## 2H delafossite copper(I) aluminate
LDA results
calculated band-gap energy: 2.0 eV

## NbWCN (Pm), (001) plane strained biaxially by -1.5%
PBEsol results
DOS near EF (about ±0.2 eV): 0.288 states/eV per atom

## MgSn₂O₃ (C2/m), (001) plane strained biaxially by -2%
PET-MAD-S 1.6+D3(BJ) (machine-learned potential) results
mean atomic volume: 16 A^3/atom

## IrCuAl₆ (P-6m2)
PET-OMat-S (machine-learned potential) results
Hill shear modulus: 16.99 GPa
E_Hill: 48.57 GPa
elastic constant C11: 150.0 GPa
elastic constant C12: 144.6 GPa
elastic constant C13: 58.80 GPa
elastic constant C33: 211.7 GPa

## PtCo2NiGe4 (Pm)
r2SCAN+rVV10 results
mean atomic volume: 14 A^3/atom

## YCuP2Te6 (P-31c), on the lattice of YCuP2Se6
r2SCAN+D3(BJ) results
DOS near EF (about ±0.4 eV): 0.275 states/eV per atom

## RuRh₄Ni₅ (P3m1)
PBEsol results
mean atomic volume: 12 A^3/atom

## LaFe₄Al₈ (I4/mmm), 5 GPa
PBEsol results
mean atomic volume: 14 A^3/atom

## NbPt₅Pd₂ (I4/mmm)
PBEsol results
E_f: -0.4 eV per atom

## ordered Ba₀.₈Ca₀.₂Te (R-3m)
r2SCAN results
length of lattice vector a: 4.895 Å
cell parameter along the c axis: 60.12 Å
ρ: 4.901 g/cm^3
average nearest-neighbor distance ⟨dNN⟩: 3.445 Å

## Ta₂WVTe₈ (P3m1)
HSE06 results
remark: doubtful: the k-mesh, or the interpolation on it, may be too coarse
magnetic moment: 0.2 μB/atom

## C₆H₄F₈N₂O₆ (P-1), 2 GPa
HISS results
calculated band-gap energy: 7.2 eV

## Ge5C7 (Cm)
PBEsol results
mean atomic volume: 11 A^3/atom

## Ba₂Fe₃O₅ (Immm)
SevenNet-0 (machine-learned potential) results
wavenumber of the lowest-lying optical phonon at the Brillouin zone centre (negative if imaginary): 55.75 cm^-1

## RuCu₃Al₆ (P3m1)
PBEsol results
K0: 124 GPa

## WCo2Ni (I-4m2)
EAM (force field) results
elastic constant C11: 169.8 GPa
elastic constant C12: 285.5 GPa
elastic constant C13: 178.9 GPa
elastic constant C33: 245.3 GPa
elastic constant C44: 96.91 GPa